crystal & symmetry & system & theory & specific surface energy [J m-2] \\
\hline
silver gold scandium oxide AgAuSc$_{2}$O$_{4}$ & R$\bar{3}$m, no. 166 & (10$\bar{1}$7) face & r²SCAN+rVV10 & 1.2 \\
rubidium potassium niobium oxide RbKNb$_{2}$O$_{6}$ & P4mm, no. 99 & (2 1 0) face & r2SCAN & 0.8 \\
Sc5Te4Se4 & P-1 & (001) surface & r2SCAN & 0.2 \\
Zr4W3Mo3Re2 & R-3m & (01-12) surface & r2SCAN & 3.1 \\
MnCu3 & Pm-3m & (100) surface & r2SCAN & 1.6 \\
RbTiO$_{4}$H$_{3}$ & R$\bar{3}$, no. 148 & (10$\bar{1}$4) face & r2SCAN & 0.3 \\
Sc2GeO5 & Pnma & (100) surface & r2SCAN & 1.1 \\
Rh$_{2}$FeIn intermetallic & Fm$\bar{3}$m, no. 225 & (1 1 1) face & r2SCAN & 2.0 \\
Ba$_{2}$Ga intermetallic & Pnma, no. 62 & (2 0 1) face & r²SCAN+rVV10 & 0.6 \\
cadmium germanium nitride & I$\bar{4}$2d, no. 122 & (1 1 6) face & r²SCAN+rVV10 & 2.0 \\
La$_{3}$CoGa$_{2}$ intermetallic & P4/mmm, no. 123 & (2 0 3) face & r2SCAN & 1.0 \\
Sb$_{16}$Se$_{21}$S$_{3}$ & P$\bar{1}$, no. 2 & ($\bar{1}$ 1 2) face & r²SCAN+rVV10 & 0.3 \\
V$_{3}$Cr$_{2}$Sc$_{3}$Co$_{4}$O$_{16}$ & P2, no. 3 & (1 0 1) face & r2SCAN & 1.6 \\
Zr$_{4}$Pt$_{13}$Au$_{3}$ intermetallic & Pmm2, no. 25 & (0 0 1) face & r2SCAN & 1.2 \\
Sc$_{2}$AgZn intermetallic & P4/mmm, no. 123 & (1 0 3) face & r2SCAN & 1.5 \\
holmium nickel germanide HoNiGe$_{3}$ & Cmmm, no. 65 & (1 3 1) face, no spin & r2SCAN & 1.1 \\